ZnO, layered hexagonal, buckling suppressed by constraint, Be dopant on 8.33% of cation sites (in-plane lattice fixed to that of wurtzite (0001) at +2% biaxial strain, one Zn44Be4O48 special quasirandom structure) was studied in GGA-PBEsol (remark: not checked against measurements), where its unit-cell dimension a equals 3.245 Å and its lattice parameter c equals 4.782 Å.
Within GGA-PBEsol, rock-salt GaN co-doped with 16.7 at.% Be and 16.7 at.% Ge (cation basis) (relaxed lattice parameters and positions (zero stress), one Ga32Be8Ge8N48 SQS, no configurational averaging) (remark: not checked against measurements) is found to have a unit-cell dimension a of 4.207 Å.
Within r²SCAN+rVV10, layered hexagonal (held flat) Al0.75Sc0.25N with Zn on 2.08% of the cation sites and Zr on 2.08% of the cation sites (stress-free, one quasi-random Al34Sc12ZrZnN48 cell) (remark: not checked against measurements) is found to have a unit-cell dimension a of 3.404 Å and a lattice parameter c of 4.285 Å.
a superlattice of alternating (111) layers of perovskite BaTiO3 and CaTiO3 (2+2 cation planes per period, relaxed, R3 (#146), axes of the pseudocubic cell with a ≤ b ≤ c) was studied in r²SCAN+rVV10 (remark: not checked against measurements), where its length of lattice vector a equals 3.918 Å, its cell parameter along the b axis equals 3.919 Å, its c equals 3.919 Å, its V per formula unit equals 60.17 Å^3, its average cation–anion–cation bond angle between linked octahedra equals 165.4 ° and its largest absolute difference between a cell angle and 90° equals 0.1 °.
a perovskite cell of 8 SrZrO3 units with 1 of its strontium atoms replaced by cadmium (σ = 0, Pm, pseudocubic axes sorted a ≤ b ≤ c) was studied in GGA-PBEsol (remark: not checked against measurements), where its length of lattice vector a equals 4.067 Å, its cell parameter along the b axis equals 4.076 Å, its c equals 4.082 Å, its V per formula unit equals 67.66 Å^3, its average cation–anion–cation bond angle between linked octahedra equals 153.1 ° and its largest absolute difference between a cell angle and 90° equals 0.5 °.
Within GGA-PBEsol, rock salt AlN with Zn on 4.17% of the cation sites and Ge on 4.17% of the cation sites (stress-free, one quasi-random Al44Zn2Ge2N48 cell) (remark: not checked against measurements) is found to have a unit-cell dimension a of 4.064 Å.
Within LDA, Nd/Al co-doped SrTiO3 perovskite (1 Nd replacing Sr and 1 Al replacing Ti per 8 f.u.) (single SQS, zero stress, space group P1, pseudocubic axes with a ≤ b ≤ c) (remark: not checked against measurements) is found to have a length of lattice vector a of 3.824 Å, a cell parameter along the b axis of 3.842 Å, a c of 3.843 Å, a V per formula unit of 56.46 Å^3, an average cation–anion–cation bond angle between linked octahedra of 168.3 ° and a largest absolute difference between a cell angle and 90° of 0.3 °.
Within LDA, zb-GaN:Sr,Hf with Sr on 8.33% and Hf on 8.33% of cation sites (relaxed lattice parameters and positions (zero stress), one Ga40Sr4Hf4N48 SQS, no configurational averaging) (remark: not checked against measurements) is found to have a unit-cell dimension a of 4.567 Å.
B3 (zinc blende) Al0.67Sc0.33N with 2.08% of the anion sites substituted by P (relaxed lattice parameters and positions (zero stress), one Al32Sc16PN47 SQS, no configurational averaging) was studied in LDA (remark: not checked against measurements), where its unit-cell dimension a equals 4.516 Å.
Within GGA-PBEsol, zinc blende GaN with Mg on 12.5% of the cation sites and Sn on 12.5% of the cation sites (stress-free, one quasi-random Ga36Mg6Sn6N48 cell) (remark: not checked against measurements) is found to have a unit-cell dimension a of 4.577 Å.
vacancy-compensated Ca-doped zinc-blende AlN (12.5% of cation sites substituted, 4.17% of N sites vacant) (relaxed lattice parameters and positions (zero stress), one Al42Ca6N46 SQS, no configurational averaging) was studied in r²SCAN (remark: not checked against measurements), where its unit-cell dimension a equals 4.473 Å.
perovskite-type CaTiO3 in which 1 Ca are replaced by La and 1 Ca by K, per 8 formula units (lowest arrangement found, stress-free, space group R3, pseudocubic axes a ≤ b ≤ c) was studied in LDA (remark: not checked against measurements), where its length of lattice vector a equals 3.801 Å, its cell parameter along the b axis equals 3.801 Å, its c equals 3.801 Å and its V per formula unit equals 54.90 Å^3.